DFT results

PBE+U gives LiMnSn2F11 (C2/m) a net magnetic moment μ of 0.33 μ_B/atom.
GGA-PBE gives CuCoAl2 (P4/mmm) a net magnetic moment μ of 0.12 μ_B/atom.
LDA+U gives FeTaO4 (P21/c) (remark: not the ground state) a net magnetic moment μ of 0.83 μ_B/atom.
r²SCAN gives MnFe6Pt (Cmmm) a net magnetic moment μ of 2.54 μ_B/atom.
WC gives NiHgF3 (Pm-3m) a net magnetic moment μ of 0.41 μ_B/atom.
PBE+U gives NaAg3Cr2O6 (Pc) a net magnetic moment μ of 0.33 μ_B/atom.
optB86b-vdW gives LaMnO3 (Pnma) a net magnetic moment μ of 0.78 μ_B/atom.
WC predicts that FeCoPd (Imm2) has a net magnetic moment μ of 1.59 μ_B/atom.
r²SCAN gives NaFe2AgF7 (Imma) a net magnetic moment μ of 0.82 μ_B/atom.
revTPSS predicts that ZrVN2 (P4/mmm) has a net magnetic moment μ of 0.36 μ_B/atom.
r2SCAN+rVV10 predicts that Hf2TiCrN4 (P2/m) (+1.5% biaxial strain in the (100) plane) has a net magnetic moment μ of 0.25 μ_B/atom.
GGA-PBE gives MnFe2Co2Ni7 (Pmmm) (-1% equibiaxial strain in (001)) a net magnetic moment μ of 1.34 μ_B/atom.
rVV10 predicts that CuH4NiO4 (P-1) has a net magnetic moment μ of 0.30 μ_B/atom.
GGA-PBEsol gives CoCu3 (R-3m) (-4.5% equibiaxial strain in (11-20)) a net magnetic moment μ of 0.34 μ_B/atom.
GGA-PBE gives PbCaRu2O6 (I-42m) a net magnetic moment μ of 0.34 μ_B/atom.
GGA-PBEsol gives Mn3Fe4Co (C2/m) a net magnetic moment μ of 1.68 μ_B/atom.
DFT-LDA gives TiTaO4 (I-4m2) a net magnetic moment μ of 0.13 μ_B/atom.
GGA-PBE gives CaRuO3 (I4/mcm) a net magnetic moment μ of 0.37 μ_B/atom.
r²SCAN predicts that FePt3 (P4/mmm) (+1.6% uniaxial strain along [001]) has a net magnetic moment μ of 0.00 μ_B/atom. Experiment gives unstrained FePt3 (disordered, Fm-3m) a saturation moment per atom of 1 μB (disordered by plastic deformation, 24.9 at.% Fe).
GGA-PBE predicts that FeCoAl2As2 (R-3m) (-2% equibiaxial strain in (11-20)) has a net magnetic moment μ of 0.05 μ_B/atom.
LAK predicts that 2H-BaMnO3 (P63/mmc) (spins alternating (0001) planes) has a net magnetic moment μ of 0.00 μ_B/atom.
GGA-PBE gives Cu2FeSnS4 (Fmm2) (+3% biaxial strain in the (001) plane) a net magnetic moment μ of 0.00 μ_B/atom.
GGA-PBE gives LiVP3O10H (C2) a net magnetic moment μ of 0.12 μ_B/atom.
vdW-DF-cx predicts that a two-dimensional crystal of CoNiBr4 has a net magnetic moment μ of 0.82 μ_B/atom.
PBE+D3(BJ) gives VSnS2Se2 (P3m1) a net magnetic moment μ of 0.17 μ_B/atom.
DFT-LDA predicts that MnAu (Pm-3m) (with the lattice vectors of MnHg) has a net magnetic moment μ of 0.00 μ_B/atom.
PBE+U predicts that CaNi2F8 (I422) has a net magnetic moment μ of 0.18 μ_B/atom.
PBE+U gives Sr2Ca2V3O10 (I4/mmm) a net magnetic moment μ of 0.18 μ_B/atom.
DFT-LDA gives Sr2TiMnSe6 (Fm-3m) a net magnetic moment μ of 0.31 μ_B/atom.
WC predicts that Na2CoGeO4 (Pmn21) (opposite spins on successive (001) layers) has a net magnetic moment μ of 0.00 μ_B/atom.
GGA-PBEsol predicts that Co5Ge2Si3 (P4/mmm) (at 4 GPa) has a net magnetic moment μ of 0.25 μ_B/atom.
GGA-PBE gives CrGeSeTe (R3m) a net magnetic moment μ of 1.00 μ_B/atom.